DFT results

Q: What does MACE-MPA-0 (machine-learned potential) give for Ca3SrNb2O9 in P-3m1 (remark: without LO-TO splitting)?
A: The top zone-centre optical mode is 853 cm-1.

Q: What does DFT (PBEsol) give for SiZrO₄ in P-4m2, no. 115 (pressure: 3 GPa)?
A: The a-axis lattice constant is 3.313 angstrom, the cell parameter along the c axis is 5.357 angstrom, the crystal density is 5.177 g cm⁻³, the ⟨d_NN⟩ is 1.881 angstrom and the minimum nearest-neighbour distance for Zr is 1.940 angstrom.
As measured, SiZrO4 (α, I41/amd) at ambient pressure has a density of 4.7 g/cm³.

Q: What does TASK give for Cu2ZnGeTe4 in I-42m (remark: doubtful: so small a gap may close between the k-points)?
A: The calculated band gap is 0.08 eV.

Task: estimate the PBE+SOC result for CdMgS₂ in R-3m, no. 166 (-2.4% uniaxial strain parallel to [11-20]).
Answer: calculated direct band gap 1.529 eV